Simulation summary

Si2N2O [Cmc21], Mn on Si's site, charge -2, spin 5/2, about C1 symmetry, nucleus: Si with 3 N at 1.64 to 1.75 Å and 1 O at 1.65 Å, 3.01 Å from the atom with the most spin, mean of 2 alike by DFT-HSE06 (remark: the isotropic part lacks core polarization) -> weakest principal silicon-29 hyperfine coupling -2.21 MHz, ²⁹Si hyperfine parameter A2 (principal values ordered by magnitude) -2.53 MHz, largest-magnitude principal value of the ²⁹Si hyperfine tensor -3.87 MHz
α-quartz silicon(IV) oxide, complex formed by a Mg dopant on a Si site and a Hf dopant on a Si site, charge -1, spin 1/2, about C1 symmetry, nucleus: Si with 4 O at 1.58 to 1.64 Å, 3.32 Å from the atom with the most spin by DFT-HSE06 (remark: HSE06, which gave the structure, may spread the hole too far; the isotropic part lacks core polarization) -> weakest principal silicon-29 hyperfine coupling 7.25 MHz, ²⁹Si hyperfine parameter A2 (principal values ordered by magnitude) 9.11 MHz, largest-magnitude principal value of the ²⁹Si hyperfine tensor 10.1 MHz
diamond cubic elemental silicon [No. 227], complex formed by a Cr interstitial defect and In on a lattice site, charge 0, spin 5/2, about C3v symmetry, nucleus: Si with 3 Si at 2.33 to 2.37 Å, 1 In at 2.60 Å and 1 Cr at 2.81 Å, 2.81 Å from the atom with the most spin, mean of 3 alike by DFT-HSE06 (remark: the isotropic part lacks core polarization) -> weakest principal silicon-29 hyperfine coupling 0.54 MHz, ²⁹Si hyperfine parameter A2 (principal values ordered by magnitude) 1.06 MHz, largest-magnitude principal value of the ²⁹Si hyperfine tensor -3.29 MHz
hafnon (hafnium(IV) silicate), complex formed by a Si antisite on the Hf site and an Al dopant on a Si site, charge 0, spin 1/2, about C1 symmetry, nucleus: Si with 4 O at 1.57 to 1.64 Å, 2.77 Å from the atom with the most spin by DFT-HSE06 (remark: a lower, rearranged state exists; the isotropic part lacks core polarization) -> weakest principal silicon-29 hyperfine coupling 15.3 MHz, ²⁹Si hyperfine parameter A2 (principal values ordered by magnitude) 16.3 MHz, largest-magnitude principal value of the ²⁹Si hyperfine tensor 17.6 MHz
3C-carborundum, complex formed by a B dopant on a C site and a B dopant on a C site, 3C polytype, charge -1, spin 1/2, about C2v symmetry, nucleus: Si with 2 C at 1.88 Å and 2 B at 1.96 to 1.97 Å, 1.96 Å from the atom with the most spin by DFT-HSE06 (remark: the isotropic part lacks core polarization) -> weakest principal silicon-29 hyperfine coupling -25.0 MHz, ²⁹Si hyperfine parameter A2 (principal values ordered by magnitude) 53.4 MHz, largest-magnitude principal value of the ²⁹Si hyperfine tensor 56.0 MHz
monoclinic hafnium(IV) oxide, complex formed by an Y dopant on a Hf site and a Si dopant on a Hf site, charge 0, spin 1/2, about C1 symmetry, nucleus: Si with 5 O at 1.67 to 1.84 Å, part of the defect, 2.95 Å from the atom with the most spin by DFT-HSE06 (remark: a lower, rearranged state exists; the isotropic part lacks core polarization) -> weakest principal silicon-29 hyperfine coupling 17.0 MHz, ²⁹Si hyperfine parameter A2 (principal values ordered by magnitude) 17.8 MHz, largest-magnitude principal value of the ²⁹Si hyperfine tensor 18.3 MHz
zinc-blende SiGe, Cr interstitial defect, an ordered alloy, charge +1, spin 5/2, about Td symmetry, nucleus: Si with 4 Ge at 2.39 to 2.47 Å and 1 Cr at 2.51 Å, 2.51 Å from the atom with the most spin, mean of 4 alike by DFT-HSE06 (remark: the isotropic part lacks core polarization) -> weakest principal silicon-29 hyperfine coupling 8.45 MHz, ²⁹Si hyperfine parameter A2 (principal values ordered by magnitude) 8.45 MHz, largest-magnitude principal value of the ²⁹Si hyperfine tensor 9.70 MHz
beta-Si3N4 [P63/m], Os on Si's site, charge -1, spin 1/2, about Cs symmetry, nucleus: Si with 4 N at 1.67 to 1.78 Å, 2.71 Å from the atom with the most spin by DFT-HSE06 (remark: the isotropic part lacks core polarization) -> weakest principal silicon-29 hyperfine coupling -1.31 MHz, ²⁹Si hyperfine parameter A2 (principal values ordered by magnitude) -1.93 MHz, largest-magnitude principal value of the ²⁹Si hyperfine tensor -5.97 MHz